First-principles data

Compound, Symmetry, System, Theory, Remark, Surface energy [J/m2]
In₄SrBa₃O₁₀ (102), "P4₂/mmc, no. 131", -, r²SCAN, -, 0.9
Co₈Ta₅Ti₃Li₃Si₈ (101̄1), "R3m, no. 160", nonmagnetic calculation, r²SCAN, may be polar, 2.2
SnRhRuLi (110), "F4̄3m, no. 216", -, r2SCAN+rVV10, -, 2.0
Ni₆La₂BaB₆C₃ (001), "I4/mmm, no. 139", nonmagnetic calculation, r²SCAN, -, 1.3
Pd₂BaSi₂ (110), "P4/mmm, no. 123", -, r²SCAN, -, 0.9
Pt₅Si₃ (110), "Pbam, no. 55", -, r²SCAN, perhaps lowered by a distortion, 1.3
In₈NiMg₂ (001), "P4/mmm, no. 123", nonmagnetic calculation, r²SCAN, -, 0.4
AlMg₂LiO₄ (021), "Cmmm, no. 65", -, r²SCAN, -, 1.0
FeNiAl2, P4/mmm, (101) surface, r²SCAN, -, 2.4
Mg₅CuO₆ (131), "C2/m, no. 12", -, r²SCAN, -, 1.0
Sc₇AuBi₈Sr₁₆O₄₈ (001), "P1̄, no. 2", -, r²SCAN, -, 1.1
Sn7Ge24TcTe32, R3m, (10-14) surface, r2SCAN+rVV10, -, 0.4
TiSi2O6, P-1, (001) surface, r²SCAN, -, 0.0
AlGaAc₂O₆ (210), "P4/mmm, no. 123", -, r²SCAN, -, 1.6
Ni₈Y₃Ge₈ (102), "I4/mmm, no. 139", nonmagnetic calculation, r²SCAN, -, 1.4
Hf₁₅SrO₃₁ (101̄), "P1, no. 1", -, r²SCAN, -, 1.2
W₈C₇ (213̄0), "P6̄m2, no. 187", -, r²SCAN, -, 3.5
Pb3Cd2S3F4, C2, (11-1) surface, r²SCAN, -, 0.4
ZnLiSiPN₄ (101), "I4̄, no. 82", -, r²SCAN, -, 2.1
Ba₂Si₅N₈ (001), "Pmn2₁, no. 31", -, r²SCAN, may be polar, 2.0
Cu6AuO8, Immm, (100) surface, r²SCAN, -, 1.0
Al₃CuPN₅ (151), "C222₁, no. 20", -, r²SCAN, may be polar, 2.6
SnGe2S6, Fdd2, (001) surface, r2SCAN+rVV10, -, 0.3
HgSi₂O₄ (110), "F4̄3m, no. 216", -, r²SCAN, -, 1.1